First-principles data

Task: estimate the r2SCAN result for the (001) surface of Cu6TaNbTe8 (P-4m2) (remark: may be polar).
Answer: surface energy 0.49 J/m²